Q: What does r2SCAN+U+rVV10 give for VTlBr₃ in P6₃/mmc?
A: The average volume per atom is 28.4 A^3/atom.

Task: estimate the r2SCAN result for GdB12 in Fm-3m.
Answer: average volume per atom 8.1 A^3/atom